r²SCAN+rVV10 run on aragonite CaCO₃ finished: calculated density = 3.02 g/cm3, energy relative to competing phases = -220 meV atom⁻¹, cohesive energy Ec = 6.18 eV atom⁻¹ [experiment: density 2930 kg/m³ (orthorhombic, 298 K); CaCO3 (R-3c): cohesive energy 2849.3 kJ/mol, or 5.9062 eV per atom (298.15 K, enthalpy of atomisation at 298 K)]
r²SCAN+rVV10 run on LiLaBi₃ [Pbcm, No. 57] finished: calculated density = 8.80 g/cm3, energy relative to competing phases = 31 meV atom⁻¹, cohesive energy Ec = 3.39 eV atom⁻¹, N(EF) = 0.29 per eV per atom
r2SCAN run on Fe₆₄Si₆₃As [Pm-3m, No. 221] finished: calculated density = 6.91 g/cm3, energy relative to competing phases = 24 meV atom⁻¹, cohesive energy Ec = 4.90 eV atom⁻¹, N(EF) = 0.16 per eV per atom
r2SCAN run on Be₂PbGeP₄ [I-4, No. 82] finished: calculated density = 4.57 g/cm3, energy relative to competing phases = 121 meV atom⁻¹, cohesive energy Ec = 3.68 eV atom⁻¹
r²SCAN+rVV10 run on MgAl₂S₄ [Pnma, No. 62] finished: calculated density = 2.57 g/cm3, energy relative to competing phases = -28 meV atom⁻¹, cohesive energy Ec = 4.50 eV atom⁻¹
r2SCAN run on Y₂FeCrO₆ [P2₁/c, No. 14] finished: calculated density = 5.73 g/cm3, energy relative to competing phases = 6 meV atom⁻¹, cohesive energy Ec = 6.35 eV atom⁻¹
r²SCAN+rVV10 run on Ti₇VN₈ [Fm-3m, No. 225] finished: calculated density = 5.51 g/cm3, energy relative to competing phases = 7 meV atom⁻¹, cohesive energy Ec = 6.80 eV atom⁻¹, N(EF) = 0.36 per eV per atom
r²SCAN+rVV10 run on 1T-NiTe2 [P-3m1] finished: calculated density = 7.68 g/cm3, energy relative to competing phases = -22 meV atom⁻¹, cohesive energy Ec = 3.55 eV atom⁻¹, N(EF) = 0.52 per eV per atom [experiment: density 7.575 g/cm³ (hexagonal, 300 K)]
r2SCAN run on HfNbGaC [P-3m1, No. 164] finished: calculated density = 9.58 g/cm3, energy relative to competing phases = 35 meV atom⁻¹, cohesive energy Ec = 6.53 eV atom⁻¹, N(EF) = 0.28 per eV per atom
r²SCAN+rVV10 run on CdSeO₃ [Pnma, No. 62] finished: calculated density = 5.94 g/cm3, energy relative to competing phases = -69 meV atom⁻¹, cohesive energy Ec = 3.69 eV atom⁻¹
r2SCAN run on pseudowollastonite-type BaGeO₃ finished: calculated density = 4.68 g/cm3, energy relative to competing phases = -32 meV atom⁻¹, cohesive energy Ec = 5.39 eV atom⁻¹ [experiment: BaGeO3 (hexagonal): density 4.73 g/cm³]
r²SCAN+rVV10 run on SrIn₂Se₄ [Fddd, No. 70] finished: calculated density = 5.16 g/cm3, energy relative to competing phases = -42 meV atom⁻¹, cohesive energy Ec = 3.78 eV atom⁻¹
r2SCAN run on Ta₂Si [Fddd, No. 70] finished: calculated density = 13.50 g/cm3, energy relative to competing phases = 6 meV atom⁻¹, cohesive energy Ec = 7.42 eV atom⁻¹, N(EF) = 0.53 per eV per atom [experiment: Ta2Si (I4/mcm): density 13.54 g/cm³ (X-ray)]
r²SCAN+D4 run on TbBiTe₃ [R3m, No. 160] finished: calculated density = 7.13 g/cm3, energy relative to competing phases = 26 meV atom⁻¹
r2SCAN run on Y₃ScO₆ [Ia-3, No. 206] finished: calculated density = 4.78 g/cm3, energy relative to competing phases = 29 meV atom⁻¹, cohesive energy Ec = 7.18 eV atom⁻¹
PBEsol run on D019 ZrNi₃ [P6₃/mmc, No. 194] finished: calculated density = 8.79 g/cm3, energy relative to competing phases = -32 meV atom⁻¹, N(EF) = 0.35 per eV per atom [experiment: density 8.3 g/cm³]